Simulation summary

MgS (magnesium monosulfide) (F-43m)
functional: r2SCAN+rVV10
ρ: 2.08 g cm⁻³
formation energy ΔEcp relative to the most competing phases: 58 meV atom⁻¹
cohesive energy: 4.09 eV/atom
experiment: MgS (Fm-3m): cohesive energy 185 kcal/mol (six-coordinate structure); MgS (cubic, Fm-3m): density 2.68 g/cm³ (298 K)

CuGa3As2Se2 (P-4m2)
functional: DFT (r2SCAN)
ρ: 5.40 g cm⁻³
formation energy ΔEcp relative to the most competing phases: 9 meV atom⁻¹
cohesive energy: 3.40 eV/atom

In8SbAs7 (F-43m)
functional: r2SCAN+rVV10
ρ: 5.62 g cm⁻³
formation energy ΔEcp relative to the most competing phases: 12 meV atom⁻¹
cohesive energy: 3.17 eV/atom
DOS at the Fermi level: 0.00 per eV per atom

C40 niobium digermanide
functional: DFT (r2SCAN)
ρ: 8.15 g cm⁻³
formation energy ΔEcp relative to the most competing phases: -33 meV atom⁻¹
cohesive energy: 5.06 eV/atom
DOS at the Fermi level: 0.47 per eV per atom
experiment: density 8.295 g/cm³ (CrSi2 type, X-ray density)

vanadium gallium nitride (V6Ga2N) (P-3m1)
functional: DFT (r2SCAN)
ρ: 6.73 g cm⁻³
formation energy ΔEcp relative to the most competing phases: -7 meV atom⁻¹
cohesive energy: 4.84 eV/atom
DOS at the Fermi level: 0.67 per eV per atom

niobium germanide (NbGe) (P213)
functional: DFT (r2SCAN)
ρ: 8.12 g cm⁻³
formation energy ΔEcp relative to the most competing phases: 69 meV atom⁻¹
cohesive energy: 5.54 eV/atom
DOS at the Fermi level: 0.38 per eV per atom

lanthanum platinum germanide (LaPtGe2) (Cmcm)
functional: DFT (r2SCAN)
ρ: 9.39 g cm⁻³
formation energy ΔEcp relative to the most competing phases: -27 meV atom⁻¹
cohesive energy: 5.35 eV/atom
DOS at the Fermi level: 0.33 per eV per atom

Y2Si (I4/mmm)
functional: DFT (r2SCAN)
ρ: 4.50 g cm⁻³
formation energy ΔEcp relative to the most competing phases: 83 meV atom⁻¹
cohesive energy: 4.92 eV/atom
DOS at the Fermi level: 0.69 per eV per atom

Zr3C2Sb (P63/mmc)
functional: DFT (r2SCAN)
ρ: 7.11 g cm⁻³
formation energy ΔEcp relative to the most competing phases: -13 meV atom⁻¹
cohesive energy: 6.76 eV/atom
DOS at the Fermi level: 0.36 per eV per atom

GaPO4 (C2221)
functional: DFT (r2SCAN)
ρ: 3.27 g cm⁻³
formation energy ΔEcp relative to the most competing phases: 8 meV atom⁻¹
cohesive energy: 5.24 eV/atom
experiment: density 3.26 g/cm³ (orthorhombic (pseudotetragonal), metastable modification, X-ray density)

Ca4As2S (I-42d)
functional: r2SCAN+rVV10
ρ: 3.35 g cm⁻³
formation energy ΔEcp relative to the most competing phases: 11 meV atom⁻¹
cohesive energy: 4.27 eV/atom

magnesium gallium tin nitride (MgGa2SnN4) (Pmn21)
functional: r2SCAN+rVV10
ρ: 5.62 g cm⁻³
formation energy ΔEcp relative to the most competing phases: 21 meV atom⁻¹
cohesive energy: 4.43 eV/atom

indium hafnium nitride (InHf4N3) (P63/mmc)
functional: DFT (r2SCAN)
ρ: 12.79 g cm⁻³
formation energy ΔEcp relative to the most competing phases: 6 meV atom⁻¹
cohesive energy: 6.80 eV/atom
DOS at the Fermi level: 0.22 per eV per atom

magnesium tin oxide (Mg3Sn2O7) (Cmc21)
functional: DFT (r2SCAN)
ρ: 5.30 g cm⁻³
formation energy ΔEcp relative to the most competing phases: 70 meV atom⁻¹
cohesive energy: 4.99 eV/atom

triclinic Al11Mn4
functional: DFT (r2SCAN)
ρ: 4.02 g cm⁻³
formation energy ΔEcp relative to the most competing phases: 9 meV atom⁻¹
cohesive energy: 3.72 eV/atom
DOS at the Fermi level: 0.30 per eV per atom

hafnium nickel carbide (Hf3NiC) (Cmcm)
functional: DFT (r2SCAN)
ρ: 12.56 g cm⁻³
formation energy ΔEcp relative to the most competing phases: 10 meV atom⁻¹
cohesive energy: 6.93 eV/atom
DOS at the Fermi level: 0.62 per eV per atom

La-Ni-Al compound LaNi2Al5 (Immm)
functional: DFT (r2SCAN)
ρ: 4.78 g cm⁻³
formation energy ΔEcp relative to the most competing phases: -33 meV atom⁻¹
cohesive energy: 4.54 eV/atom
DOS at the Fermi level: 0.31 per eV per atom

HfSiO4 (I41/amd)
functional: DFT (r2SCAN)
ρ: 6.95 g cm⁻³
formation energy ΔEcp relative to the most competing phases: -40 meV atom⁻¹
cohesive energy: 7.18 eV/atom
experiment: density 6.97 g/cm³ (hafnon, calculated from X-ray cell, synthetic)

Sc-Ti-Ga compound ScTi2Ga4 (I4/mmm)
functional: DFT (r2SCAN)
ρ: 5.92 g cm⁻³
formation energy ΔEcp relative to the most competing phases: -7 meV atom⁻¹
cohesive energy: 4.11 eV/atom
DOS at the Fermi level: 0.49 per eV per atom

platinum palladium silicide (Pt2PdSi) (Cmcm)
functional: DFT (r2SCAN)
ρ: 14.74 g cm⁻³
formation energy ΔEcp relative to the most competing phases: 29 meV atom⁻¹
cohesive energy: 5.61 eV/atom
DOS at the Fermi level: 0.41 per eV per atom

AuIn2 (Fm-3m)
functional: DFT (r2SCAN)
ρ: 9.99 g cm⁻³
formation energy ΔEcp relative to the most competing phases: -60 meV atom⁻¹
cohesive energy: 3.05 eV/atom
DOS at the Fermi level: 0.33 per eV per atom
experiment: density 10.3 g/cm³

HfZr3 (P63/mmc)
functional: DFT (r2SCAN)
ρ: 8.08 g cm⁻³
formation energy ΔEcp relative to the most competing phases: 34 meV atom⁻¹
cohesive energy: 5.85 eV/atom
DOS at the Fermi level: 0.70 per eV per atom

NiAgBi2 (P-3m1)
functional: DFT (r2SCAN)
ρ: 10.75 g cm⁻³
formation energy ΔEcp relative to the most competing phases: 46 meV atom⁻¹
cohesive energy: 2.98 eV/atom
DOS at the Fermi level: 0.36 per eV per atom

SnSbTe3 (P21/m)
functional: DFT (r2SCAN)
ρ: 6.17 g cm⁻³
formation energy ΔEcp relative to the most competing phases: 9 meV atom⁻¹
cohesive energy: 2.69 eV/atom
DOS at the Fermi level: 0.50 per eV per atom